orthorhombic La2PdAu (Pmc21)
functional: r2SCAN
optical reflectivity R at 450 nm: 43 %
optical reflectivity R at 550 nm: 51 %
optical reflectivity R at 633 nm: 51 %
optical reflectivity R at 650 nm: 52 %

orthorhombic Mn5Ge (Cmmm)
functional: r2SCAN
optical reflectivity R at 450 nm: 47 %
optical reflectivity R at 550 nm: 50 %
optical reflectivity R at 633 nm: 49 %
optical reflectivity R at 650 nm: 50 %

Sr2AgAl3 (Cm)
functional: r2SCAN
optical reflectivity R at 450 nm: 56 %
optical reflectivity R at 550 nm: 58 %
optical reflectivity R at 633 nm: 56 %
optical reflectivity R at 650 nm: 54 %

hexagonal NiZn3 (P63/mmc)
functional: r2SCAN
optical reflectivity R at 450 nm: 52 %
optical reflectivity R at 550 nm: 35 %
optical reflectivity R at 633 nm: 57 %
optical reflectivity R at 650 nm: 60 %

monoclinic LaRhZn (C2/m)
functional: r2SCAN
optical reflectivity R at 450 nm: 50 %
optical reflectivity R at 550 nm: 49 %
optical reflectivity R at 633 nm: 54 %
optical reflectivity R at 650 nm: 55 %

CaLaRh2 (P4/mmm)
functional: r2SCAN
optical reflectivity R at 450 nm: 44 %
optical reflectivity R at 550 nm: 48 %
optical reflectivity R at 633 nm: 54 %
optical reflectivity R at 650 nm: 55 %

tetragonal ZrMnAs2 (P4/nmm)
functional: r2SCAN
optical reflectivity R at 450 nm: 48 %
optical reflectivity R at 550 nm: 50 %
optical reflectivity R at 633 nm: 57 %
optical reflectivity R at 650 nm: 57 %

tetragonal Y4RuPd3 (P4/mmm)
functional: r2SCAN
optical reflectivity R at 450 nm: 41 %
optical reflectivity R at 550 nm: 52 %
optical reflectivity R at 633 nm: 57 %
optical reflectivity R at 650 nm: 58 %

monoclinic Au4AlSn5 (C2/m)
functional: r2SCAN
optical reflectivity R at 450 nm: 69 %
optical reflectivity R at 550 nm: 70 %
optical reflectivity R at 633 nm: 71 %
optical reflectivity R at 650 nm: 72 %

AgPtTe4 (C2/m)
functional: r²SCAN+rVV10
optical reflectivity R at 450 nm: 66 %
optical reflectivity R at 550 nm: 71 %
optical reflectivity R at 633 nm: 72 %
optical reflectivity R at 650 nm: 72 %

V2WRu9 (R3m)
functional: r2SCAN
optical reflectivity R at 450 nm: 69 %
optical reflectivity R at 550 nm: 67 %
optical reflectivity R at 633 nm: 67 %
optical reflectivity R at 650 nm: 67 %

YScRuPt (F-43m)
functional: r2SCAN
optical reflectivity R at 450 nm: 39 %
optical reflectivity R at 550 nm: 41 %
optical reflectivity R at 633 nm: 56 %
optical reflectivity R at 650 nm: 59 %

orthorhombic Zr2Sb (Pnma)
functional: r2SCAN
optical reflectivity R at 450 nm: 45 %
optical reflectivity R at 550 nm: 47 %
optical reflectivity R at 633 nm: 50 %
optical reflectivity R at 650 nm: 50 %

tetragonal MnRh2Cu (P4/mmm)
functional: r2SCAN
optical reflectivity R at 450 nm: 66 %
optical reflectivity R at 550 nm: 63 %
optical reflectivity R at 633 nm: 62 %
optical reflectivity R at 650 nm: 62 %

cubic Mg3Ni6Ga2 (Im-3m)
functional: r2SCAN
optical reflectivity R at 450 nm: 59 %
optical reflectivity R at 550 nm: 59 %
optical reflectivity R at 633 nm: 61 %
optical reflectivity R at 650 nm: 63 %

rhombohedral VW7 (R-3m)
functional: r2SCAN
optical reflectivity R at 450 nm: 51 %
optical reflectivity R at 550 nm: 54 %
optical reflectivity R at 633 nm: 59 %
optical reflectivity R at 650 nm: 59 %